Calculated properties

Calculations on Al3 Ca2 (Immm, No. 71) with LDA (VWN) yield a density of states N(E) averaged over approximately EF ± 0.2 eV of 0.638 states/eV per atom. With LDA (VWN), we obtain for Ag3 Cu1 Ti2 (P-6m2, No. 187) (+1.5% biaxial strain in the (11-20) plane) a density of states N(E) averaged over approximately EF ± 0.2 eV of 0.792 states/eV per atom. Calculations on Cd5 Li1 Pd2 (Cmmm, No. 65) with r2SCAN+SOC yield a density of states N(E) averaged over approximately EF ± 0.2 eV of 0.317 states/eV per atom. With DFT (PBEsol), we obtain for Al1 Ta7 (Cmmm, No. 65) (remark: doubtful: the average over energy may be far from the value at the Fermi level itself, and can even change the other way) a density of states N(E) averaged over approximately EF ± 0.2 eV of 1.098 states/eV per atom. With HSE06 hybrid DFT, we obtain for Al1 Rh2 Zn1 (Fm-3m, No. 225) a density of states N(E) averaged over approximately EF ± 0.2 eV of 0.212 states/eV per atom and an average band velocity magnitude at EF of 10.28 10⁵ m/s. Calculations on Au4 Ga1 In2 La2 Zn1 (C222, No. 21) with HSE06 hybrid DFT yield a density of states N(E) averaged over approximately EF ± 0.2 eV of 0.486 states/eV per atom. Calculations on Mo1 Si4 W1 (Cmmm, No. 65) (on the lattice of MoWGe4) with r2SCAN+SOC yield a density of states N(E) averaged over approximately EF ± 0.2 eV of 0.084 states/eV per atom. With TM, we obtain for Ca2 Cu1 (I4/mmm, No. 139) (remark: doubtful) a density of states N(E) averaged over approximately EF ± 0.2 eV of 0.886 states/eV per atom. With HISS, we obtain for Ag1 Ni2 Sn1 (Cmcm, No. 63) a density of states N(E) averaged over approximately EF ± 0.2 eV of 0.329 states/eV per atom. Calculations on Nb1 Ru2 Ti1 (P4/mmm, No. 123) (+1.2% shear strain between [100] and [001]) with OFR2 yield a density of states N(E) averaged over approximately EF ± 0.2 eV of 1.017 states/eV per atom, an average band velocity magnitude at EF of 3.180 10⁵ m/s, an E_strained − E_unstrained of 0.600 meV per atom and a shearing stress of 1.046 GPa. With DFT-LDA, we obtain for S2 Te4 Zr3 (P3m1, No. 156) a density of states N(E) averaged over approximately EF ± 0.2 eV of 0.266 states/eV per atom. Calculations on Si2 Sr1 (R-3m, No. 166) with DFT (PBEsol) yield a density of states N(E) averaged over approximately EF ± 0.2 eV of 0.192 states/eV per atom, a VRH shear modulus G of 38.20 GPa, an E_Hill of 94.85 GPa, a direction-averaged Drude plasma frequency of 2.889 eV, an intraband plasma frequency ωp (E ∥ ab) of 3.111 eV and an orientation-averaged ρλ product of 37.79 10⁻¹⁶ Ω m². With HSE06 hybrid DFT, we obtain for C2 Ga1 Ni1 Ti4 (P-6m2, No. 187) a density of states N(E) averaged over approximately EF ± 0.2 eV of 0.284 states/eV per atom, a VRH shear modulus G of 98.43 GPa, an E_Hill of 247.6 GPa, a C11 of 320.8 GPa, a C12 of 73.80 GPa and a C13 of 116.5 GPa. With HISS, we obtain for Al1 Cu1 Ir2 (P4mm, No. 99) a density of states N(E) averaged over approximately EF ± 0.2 eV of 0.462 states/eV per atom and an average band velocity magnitude at EF of 4.930 10⁵ m/s. Calculations on Cu2 Mg2 O5 Zn1 (Imm2, No. 44) with r2SCAN meta-GGA yield a density of states N(E) averaged over approximately EF ± 0.2 eV of 0.236 states/eV per atom, a spin polarization near the Fermi level of -99.16 % and a largest local magnetic moment (spin contribution) of 0.646 Bohr magnetons. Calculations on In1 Zr2 (I4/mmm, No. 139) with HSE06 hybrid DFT yield a density of states N(E) averaged over approximately EF ± 0.2 eV of 0.818 states/eV per atom and an average band velocity magnitude at EF of 4.224 10⁵ m/s. With LDA (VWN), we obtain for Ni3 V2 (I4/mmm, No. 139) a density of states N(E) averaged over approximately EF ± 0.2 eV of 1.010 states/eV per atom. Calculations on C2 Ta3 (P-3m1, No. 164) with HSE06 hybrid DFT yield a density of states N(E) averaged over approximately EF ± 0.2 eV of 0.399 states/eV per atom. Calculations on Ga1 Ge1 Y2 (Amm2, No. 38) with HSE06 hybrid DFT yield a density of states N(E) averaged over approximately EF ± 0.2 eV of 0.530 states/eV per atom and an average band velocity magnitude at EF of 4.117 10⁵ m/s. Calculations on Cu3 Pt1 Rh2 (P3m1, No. 156) (on the lattice of Ru3Rh2Pt) with DFT (PBEsol) yield a density of states N(E) averaged over approximately EF ± 0.2 eV of 1.180 states/eV per atom, a spin polarization near the Fermi level of -8.00 %, a largest local magnetic moment (spin contribution) of 0.301 Bohr magnetons, a direction-averaged Drude plasma frequency of 5.621 eV, an intraband plasma frequency ωp (E ∥ ab) of 6.149 eV and a Drude ħω_p (c-axis component) of 4.377 eV. Calculations on Al1 As1 N2 Zr4 (P-6m2, No. 187) (on the lattice of Ti4AlAsN2) with DFT (PBEsol) yield a density of states N(E) averaged over approximately EF ± 0.2 eV of 0.310 states/eV per atom. With DFT-LDA, we obtain for In1 Mg1 Pd1 Ti1 (F-43m, No. 216) a density of states N(E) averaged over approximately EF ± 0.2 eV of 0.554 states/eV per atom and an average band velocity magnitude at EF of 3.694 10⁵ m/s. With HISS, we obtain for Sn3Si4C3 (R3m) (+2% biaxial strain in the (0001) plane) (remark: doubtful) a density of states N(E) averaged over approximately EF ± 0.2 eV of 0.051 states/eV per atom and an E_strained − E_unstrained of 9.523 meV per atom. With WC, we obtain for MoCu4 (R-3m) a density of states N(E) averaged over approximately EF ± 0.2 eV of 0.499 states/eV per atom.